Computed values

Within PBE+D3(BJ), ordered W0.5Mo0.5S2 (P-6m2, No. 187) (ε_[11-20] = +1%, uniaxial) is found to have a hole conductivity effective mass (directional harmonic mean) of 0.656 m_e, a strain energy of 1.128 meV per atom and a tension-positive uniaxial stress of 2.204 GPa.

Within PBEsol, Ag2GaAlO4 (C2/m) (at 15 GPa) is found to have a hole conductivity effective mass (directional harmonic mean) of 1.091 m_e.

Within PBEsol, Ca2Br3Cl (Pm) (remark: doubtful) is found to have a hole conductivity effective mass (directional harmonic mean) of 1.390 m_e.

A sheet of Hf2TeSeS2 was studied in PBEsol, where its hole conductivity effective mass (directional harmonic mean) equals 0.194 m_e.

α-LiSiNO (ε_[010] = -1.2%, uniaxial) was studied in vdW-DF-C09, where its hole conductivity effective mass (directional harmonic mean) equals 2.012 m_e, its strain energy equals 0.683 meV per atom and its tension-positive uniaxial stress equals -1.853 GPa.

Within PBEsol, lanthanum yttrium oxide (P21/m, No. 11) (remark: doubtful) is found to have a hole conductivity effective mass (directional harmonic mean) of 4.078 m_e.

Sc3Ge2N3O4 (I-4m2) (on the lattice of Sc3Si2N3O4) was studied in r2SCAN, where its hole conductivity effective mass (directional harmonic mean) equals 1.076 m_e.

Within WC, RbCdBr3 (Pm-3m) is found to have a hole conductivity effective mass (directional harmonic mean) of 0.474 m_e.